## Cs2GeF6 (P-3m1)
r²SCAN, of the electrons alone, at long wavelengths results
n: 1.477
n_max − n_min: 0.022

## ZnCuYP2 (P3m1)
r²SCAN, of the electrons alone, at long wavelengths results
n: 3.950
n_max − n_min: 0.167

## BiYSr2O6 (Fm-3m)
r²SCAN, of the electrons alone, at long wavelengths results
n: 2.010
n_max − n_min: 0.000

## SnK2F6 (P-3m1)
r²SCAN, of the electrons alone, at long wavelengths results
n: 1.434
n_max − n_min: 0.012

## AlTlCs2F6 (Fm-3m)
r²SCAN, of the electrons alone, at long wavelengths results
n: 1.580
n_max − n_min: 0.000

## ZnCuLaP2 (P3m1)
r²SCAN, of the electrons alone, at long wavelengths results
n: 4.000
n_max − n_min: 0.188

## ScSr2SbO6 (Fm-3m)
r²SCAN, of the electrons alone, at long wavelengths results
n: 1.970
n_max − n_min: 0.000

## hieratite (K2SiF6)
r²SCAN, of the electrons alone, at long wavelengths results
n: 1.365
n_max − n_min: 0.000
experiment: refractive index 1.3391 (I1_1 type, at 589 nm)

## ZnSnF6 (Fm-3m)
PBEsol, of the electrons alone results
n: 1.492
n_max − n_min: 0.000

## CdAgNaS2 (P3m1)
r²SCAN, of the electrons alone, at long wavelengths results
n: 2.460
n_max − n_min: 0.337

## AlTl3F6 (Fm-3m)
r²SCAN, of the electrons alone, at long wavelengths results
n: 1.760
n_max − n_min: 0.000

## LaAgCdP2 (P3m1)
r²SCAN, of the electrons alone, at long wavelengths results
n: 3.640
n_max − n_min: 0.043